{"formula": "WMoTiC3", "sg": "P-6", "xc": "PBEsol", "density of states within about 0.2 eV of the Fermi level [states/eV per atom]": 0.708, "shear modulus (Hill average) [GPa]": 179.7, "Young's modulus (Hill average) [GPa]": 454.2, "elastic constant C11 [GPa]": 523.9, "elastic constant C12 [GPa]": 202.7, "elastic constant C13 [GPa]": 165.4}
{"formula": "ZrTiSe2Te2", "sg": "P3m1", "xc": "r²SCAN+D3(BJ)", "density of states within about 0.2 eV of the Fermi level [states/eV per atom]": 0.296}
{"formula": "ScGe", "sg": "Pnma", "xc": "HSE06", "density of states within about 0.2 eV of the Fermi level [states/eV per atom]": 0.350}
{"formula": "CuGe2As3", "sg": "Imm2", "xc": "HSE06", "density of states within about 0.2 eV of the Fermi level [states/eV per atom]": 0.052}
{"formula": "CrPb2", "sg": "P6_222", "xc": "HSE06", "remark": "not the ground state", "density of states within about 0.2 eV of the Fermi level [states/eV per atom]": 0.405, "spin polarisation near the Fermi level [%]": 6.92, "largest spin moment on one atom [μB]": 4.512}
{"formula": "hexagonal ZrRuP", "xc": "vdW-DF", "remark": "doubtful: the average over energy may be far from the value at the Fermi level itself, and can even change the other way", "density of states within about 0.2 eV of the Fermi level [states/eV per atom]": 0.680}
{"formula": "YCuBC", "sg": "P4/nmm", "xc": "optB88-vdW", "density of states within about 0.2 eV of the Fermi level [states/eV per atom]": 0.263}
{"formula": "ErRh2PtB", "sg": "P4/mmm", "xc": "r²SCAN", "density of states within about 0.2 eV of the Fermi level [states/eV per atom]": 1.179, "spin polarisation near the Fermi level [%]": -95.14, "largest spin moment on one atom [μB]": 2.900}
{"formula": "Hf4CuGa", "sg": "I422", "xc": "MS2", "density of states within about 0.2 eV of the Fermi level [states/eV per atom]": 0.994}
{"formula": "Zn3PdAg", "sg": "C2/c", "xc": "LDA", "density of states within about 0.2 eV of the Fermi level [states/eV per atom]": 0.279}
{"formula": "Ca2GeSi", "sg": "Amm2", "xc": "optB88-vdW", "density of states within about 0.2 eV of the Fermi level [states/eV per atom]": 0.450, "mean Fermi velocity [10⁵ m/s]": 3.543}
{"formula": "CuGeBi", "sg": "P3m1", "xc": "r²SCAN", "density of states within about 0.2 eV of the Fermi level [states/eV per atom]": 0.315, "mean Fermi velocity [10⁵ m/s]": 9.073}
{"formula": "Cr3Si", "sg": "Pm-3n", "case": "-3.6% biaxial strain in the (110) plane", "xc": "r²SCAN", "density of states within about 0.2 eV of the Fermi level [states/eV per atom]": 0.615, "energy relative to the unstrained cell [meV/atom]": 53.69, "mean in-plane stress, positive in tension [GPa]": -22.39}
{"formula": "CaHfPt2", "sg": "P4/mmm", "case": "lattice fixed to that of CaHfNi2", "xc": "r²SCAN+rVV10", "density of states within about 0.2 eV of the Fermi level [states/eV per atom]": 0.442, "mean Fermi velocity [10⁵ m/s]": 7.069}
{"formula": "In3GaP4", "sg": "R-3m", "xc": "revTPSS", "density of states within about 0.2 eV of the Fermi level [states/eV per atom]": 0.517}
{"formula": "1T-TaSe2", "sg": "P-3m1", "case": "ε_[11-20] = -1.6%, uniaxial", "xc": "r²SCAN+D3(BJ)", "density of states within about 0.2 eV of the Fermi level [states/eV per atom]": 0.490, "mean Fermi velocity [10⁵ m/s]": 5.489, "energy relative to the unstrained cell [meV/atom]": 2.482, "uniaxial stress, positive in tension [GPa]": -2.325}
{"formula": "W2Ru2CN", "sg": "Imm2", "case": "lattice fixed to that of Ti2Ru2CN", "xc": "r²SCAN", "density of states within about 0.2 eV of the Fermi level [states/eV per atom]": 0.579, "Drude plasma energy (mean over directions) [eV]": 3.276, "resistivity times mean free path, ρλ (mean over directions) [10⁻¹⁶ Ω m²]": 16.63}
{"formula": "NbRu4Mo", "sg": "P-6m2", "case": "on the lattice of NbW4Mo", "xc": "PBEsol", "remark": "doubtful: the average over energy may be far from the value at the Fermi level itself, and can even change the other way", "density of states within about 0.2 eV of the Fermi level [states/eV per atom]": 0.566}
{"formula": "alpha-Sn", "sg": "Fd-3m", "case": "+2% equibiaxial strain in (111), other strain components zero", "xc": "PBEsol", "density of states within about 0.2 eV of the Fermi level [states/eV per atom]": 0.093, "energy relative to the unstrained cell [meV/atom]": 7.545, "mean in-plane stress, positive in tension [GPa]": 1.817}
{"formula": "Ag3CuIn2", "sg": "Pm", "case": "[001]–[010] shear strain: +0.75%", "xc": "HISS", "density of states within about 0.2 eV of the Fermi level [states/eV per atom]": 0.218, "energy relative to the unstrained cell [meV/atom]": 0.130, "shear stress [GPa]": 0.281}
{"formula": "MgPtCu2", "sg": "P4/mmm", "xc": "PBEsol", "density of states within about 0.2 eV of the Fermi level [states/eV per atom]": 0.209, "mean Fermi velocity [10⁵ m/s]": 8.544, "shear modulus (Hill average) [GPa]": 68.67, "Young's modulus (Hill average) [GPa]": 178.7, "elastic constant C11 [GPa]": 208.8, "elastic constant C12 [GPa]": 114.1}
{"formula": "Zr2RuZn", "sg": "P4/mmm", "xc": "vdW-DF3-opt1", "density of states within about 0.2 eV of the Fermi level [states/eV per atom]": 0.505}
{"formula": "AgCoP", "sg": "F-43m", "xc": "HSE06", "density of states within about 0.2 eV of the Fermi level [states/eV per atom]": 0.389, "spin polarisation near the Fermi level [%]": -10.85, "largest spin moment on one atom [μB]": 2.022}
{"formula": "W2Ti2CuAl3", "sg": "P4mm", "xc": "PBEsol", "density of states within about 0.2 eV of the Fermi level [states/eV per atom]": 0.900, "shear modulus (Hill average) [GPa]": 52.10, "Young's modulus (Hill average) [GPa]": 141.0, "elastic constant C11 [GPa]": 194.8, "elastic constant C12 [GPa]": 161.1, "elastic constant C13 [GPa]": 122.3}
{"formula": "L12 YTl3", "xc": "SCAN", "density of states within about 0.2 eV of the Fermi level [states/eV per atom]": 0.503, "mean Fermi velocity [10⁵ m/s]": 6.956}
{"formula": "Ta8Pd", "sg": "I4/mmm", "case": "P = 3 GPa", "xc": "LDA", "density of states within about 0.2 eV of the Fermi level [states/eV per atom]": 0.771}
{"formula": "RuMo3CN", "sg": "Imm2", "xc": "MS-B86bl", "density of states within about 0.2 eV of the Fermi level [states/eV per atom]": 0.481}
{"formula": "HfV4Mo3", "sg": "P4/mmm", "xc": "HSE06", "density of states within about 0.2 eV of the Fermi level [states/eV per atom]": 0.923}
{"formula": "Ti4SiCN2", "sg": "Pmm2", "xc": "r²SCAN", "remark": "doubtful: the average over energy may be far from the value at the Fermi level itself, and can even change the other way", "density of states within about 0.2 eV of the Fermi level [states/eV per atom]": 0.429}
{"formula": "ZrV3P2", "sg": "I4mm", "xc": "PBEsol", "density of states within about 0.2 eV of the Fermi level [states/eV per atom]": 0.831, "shear modulus (Hill average) [GPa]": 66.30, "Young's modulus (Hill average) [GPa]": 178.5, "elastic constant C11 [GPa]": 225.4, "elastic constant C12 [GPa]": 202.0, "elastic constant C13 [GPa]": 138.8}
{"formula": "RuRh4Al5", "sg": "P4/m", "xc": "LAK", "density of states within about 0.2 eV of the Fermi level [states/eV per atom]": 0.142}
{"formula": "PtAl3", "sg": "P-3m1", "case": "lattice fixed to that of CuAl3", "xc": "SG4", "density of states within about 0.2 eV of the Fermi level [states/eV per atom]": 0.387, "mean Fermi velocity [10⁵ m/s]": 7.767, "Drude plasma energy (mean over directions) [eV]": 7.889, "Drude plasma energy (in the basal plane) [eV]": 7.162, "Drude plasma energy (along c) [eV]": 9.170, "resistivity times mean free path, ρλ (mean over directions) [10⁻¹⁶ Ω m²]": 8.396}